DFT results

1. reconstruction of clean monoclinic HfO2(001) in which 2 Cl were then put in place of O at 2.8 per nm², recoil ejection of Hf from the surface, kick along the outward normal to the Hf atom, which has 4 Hf-O and 2 Hf-Cl bonds to the surface and lies 3.39 Å below the highest atom, 1.06 nm² cell at 0 K: r2SCAN mean Hf–O anchoring bond length, pre-kick 2.04 Å, mean Hf–Cl anchoring bond length, pre-kick 2.59 Å, net Bader charge of the kicked hafnium atom prior to recoil 2.56 e, mean Bader charge on the bonded Cl neighbors before the kick -0.68 e, mean Bader charge on the bonded O neighbors before the kick -1.27 e